First-principles data

Crystal & Symmetry & Theory & Remark & Surface energy [J/m2] \\
\hline
In2Bi(10-11) & P6_3/mmc & r²SCAN+rVV10 & perhaps lowered by a distortion & 0.49 \\